Computed values

Crystal; Case; Theory; Remark; ¹⁷O quadrupolar coupling constant C_Q [MHz]
amorphous InGaZnO₄; "O atom (bonded to 2 In, 1 Ga and 1 Zn; 2.79 Å from the defect) at interstitial H (charge +1; as a hydroxyl; nearest metals Zn at 2.2 Å, Zn at 2.4 Å, Zn at 2.7 Å, In at 2.7 Å and In at 2.9 Å)"; LAK on r²SCAN geometries; "such values missed their lab check; a learned potential made the glass"; -3.30